DFT results

compound  symmetry  method  result
BeTi2Ge2  P4/mbm  r2SCAN  highest magnetic moment on any atom 0.33 μ_B; magnetisation μ_0M 0.00 T; absolute DOS spin polarization at E_F 0.0 %; energy gain of the FM state over the most stable alternative spin configuration -5 meV per magnetic atom
NiLiO2  Pna21  r2SCAN+U  highest magnetic moment on any atom 1.85 μ_B; magnetisation μ_0M 0.00 T; energy gain of the FM state over the most stable alternative spin configuration -101 meV per magnetic atom
Na2OsSbO6  R32  r2SCAN+rVV10  highest magnetic moment on any atom 1.08 μ_B; magnetisation μ_0M 0.00 T; energy gain of the FM state over the most stable alternative spin configuration -262 meV per magnetic atom
SrSm2Al2O7  I4/mmm  r2SCAN  formation energy -3.5 eV per atom
Mo3Cr3K2Se6  P-6  HSE06  calculated energy band gap 1.0 eV
MnCN2  R-3m  r2SCAN+rVV10  cell volume per atom 11 A^3/atom
NaCs2Sb7  P1  HSEsol  calculated energy band gap 1.1 eV
ScYLi2O4  I-4m2  r2SCANh  net spin moment 0.0 μB/atom
Li2BeC2O6  R3  r2SCAN  formation energy -1.9 eV per atom
ThPO4Br  P21/c  r2SCAN+rVV10  net spin moment 0.0 μB/atom
Li4BN2I  I41/amd  r2SCAN  elastic shear modulus 12 GPa; Young's modulus 31 GPa
double perovskite CrFeLa2O6  R-3  PBE  calculated E_g (direct) 0.49 eV
Bi4RuI2  I4/m  an optimally tuned hybrid (PBE-based)  tuned short-range Hartree–Fock exchange fraction 6.2 %; spread of the Wannier function used for tuning 4.34 Å²
Sn2CaBrCl5  Amm2  r2SCAN+rVV10  calculated energy band gap 3.1 eV
Cr5LiS8  F-43m  r2SCAN  cell volume per atom 18 A^3/atom
ilmenite-type MnNiO3  -  r2SCAN+U  bulk modulus B_0 206 GPa